First-principles data

formula & symmetry & system & method & remark & substitution energy [eV] \\
\hline
CrIr$_{5}$ & No. 123 & Ru substituting for Ir (Ru$_\text{Ir}$) (site 2 of 3), site fraction 1/45 & MS-PBEl & doubtful: it includes the strain energy of another functional's geometry & -0.2 \\
Au$_{5}$Ga$_{2}$Ge$_{2}$ & No. 12 & Zn substituting for Ga (Zn$_\text{Ga}$), site fraction 1/6 & DFT-PBEsol & - & 0.1 \\